formula, space group, system, theory, result
orthorhombic IrCo, "Pnma, no. 62", "(010) surface plane, thickness t = 8.4 Å", r2SCAN meta-GGA, mean NN distance 2.542 Å; height difference between the highest and lowest nuclei in the film 6.280 Å; shortest interatomic distance 2.538 Å
tetragonal IrAl2O6, "P42/mnm, no. 136", -, DFT-LDA, DOS within ~0.4 eV of EF 0.421 states/eV per atom
orthorhombic Bi2O3 (bismuth sesquioxide), "Pbcn, no. 60", "He_i^0 defect, Bi-rich case, periodic cell with 40 atoms", PET-MAD-S 1.6+D3(BJ) (machine-learned potential), formation energy 0.97 eV
CuAlF6, R-3, "neutral H interstitial, 32-atom cell", DFT (PBEsol), net spin magnetic moment per cell 7 μ_B; largest on-site spin moment 1.082 μ_B